{"compound": "diamond cubic Si", "space_group": "Fd-3m", "system": "Pt on Si's site next to Te on Si's site, charge +1, spin 1/2, about Cs symmetry, nucleus: Pt with 3 Si at 2.32 to 2.33 Å and 1 Te at 2.59 Å, part of the defect and with the most spin", "method": "hybrid DFT (HSE06)", "remark": "transition-metal guests' couplings missed their lab check; much of the isotropic part may be the PAW potential's error; the orbital term is left out, and may be large", "principal ¹⁹⁵Pt hyperfine value (smallest in size) [MHz]": 325, "principal ¹⁹⁵Pt hyperfine value (middle in size) [MHz]": -560, "principal ¹⁹⁵Pt hyperfine value (largest in size) [MHz]": -577, "core-polarization part of the isotropic ¹⁹⁵Pt hyperfine coupling [MHz]": -84.9}